Simulation summary

| Formula | Space group | Case | Functional | Calculated band gap [eV] |
|---|---|---|---|---|
| ScTiCu2 | Pm | lattice parameters set to ScZrCu2 values | DFT-PBEsol | 0.00 |
| GeTiO4 | Cmmm | - | GW (G0W0@PBE) | 2.88 |
| GaAl2As3 | P3m1 | +1.6% uniaxial deformation along [1-100] | HSE06@PBE | 1.75 |
| MgSnZn2O4 | P-42m | at 4 GPa | PBE0@PBE | 2.09 |
| Pb2BiNbO6 | Amm2 | (010) plane strained biaxially by -3% | optB86b-vdW | 1.86 |
| Mg2ZrGeO6 | R3 | - | revTPSS | 3.93 |
| NiCo2Si2 | P3m1 | on the lattice of NiCo2Ge2 | DFT-PBE | 0.00 |
| YSc2P3 | P4/mmm | - | BLYP | 0.00 |